Calculated properties

Q: What does HSE06 with r2SCAN's spin-orbit shift give for monolayer zirconium disulfide stacked on monolayer phosphorene (remark: unreliable, as it has next to no gap)?
A: The calculated lower sheet's gap is 1.55 eV and the calculated upper sheet's gap is 1.98 eV.

Q: What does r2SCAN+rVV10 give for the rock-salt neodymium monosulfide (100)/fcc copper(100) interface?
A: The work of separation is 1.54 J/m², the shortest distance across is 2.71 Å and the contact potential is -2.21 eV.

Q: What does r2SCAN+rVV10 give for the tetragonal tin(110)/hexagonal Nb3Te4(10-10) interface?
A: The work of separation is 1.14 J/m², the shortest distance across is 2.82 Å and the contact potential is 0.876 eV.

Q: What does r2SCAN+rVV10 give for the tetragonal V8N(100)/cubic cobalt monosilicide (100) interface?
A: The work of separation is 5.03 J/m², the shortest distance across is 2.25 Å and the contact potential is 0.268 eV.

Q: What does r2SCAN+rVV10 give for the tetragonal InGaSb2(100) [zincblende (110)]/rhombohedral SnSb2Te4(0001) interface?
A: The work of separation is 0.228 J/m², the shortest distance across is 3.34 Å and the interface dipole is 0.0392 eV.

Q: What does r2SCAN+rVV10 give for the CrB-type nickel monoboride (111)/orthorhombic AlGaN2(010) [wurtzite (10-10)] interface, coincidence cell 3 (remark: this method failed a lab check: work of separation)?
A: The work of separation is 2.36 J/m².

Q: What does r2SCAN+rVV10 with HSE06 band edges give for bcc niobium(110)/rhombohedral germanium telluride (11-20) (remark: this method failed a lab check: a barrier's change between two metals on one substrate)?
A: The electron barrier is 0.459 eV.

Task: estimate the r²SCAN result for amorphous alumina with a Nb3Sb metal gate (remark: a learned potential made the glass).
Answer: work function of the parted electrode 4.14 eV and unrelaxed work of separation 0.807 J/m²

Q: What does r2SCAN+rVV10 give for Fm-3m NbC(100) on P21/c Ca3WO6(10-1)?
A: The shortest distance across is 1.98 Å and the interface dipole is 0.408 eV.

Q: What does r2SCAN+rVV10 give for the bcc niobium(110)/hexagonal boron nitride (0001) interface?
A: The shortest distance across is 2.31 Å and the interface dipole is 1.43 eV.

Task: estimate the r2SCAN+rVV10 result for Im-3m Nb(100) on P41212 TeO2(101).
Answer: shortest distance across 2.00 Å and interface dipole -0.360 eV

Q: What does r2SCAN+rVV10 give for the cubic gallium antimonide (110)/silicon carbide (110) [F-43m] interface?
A: The work of separation is 1.50 J/m², the shortest distance across is 2.07 Å and the interface dipole is -0.312 eV.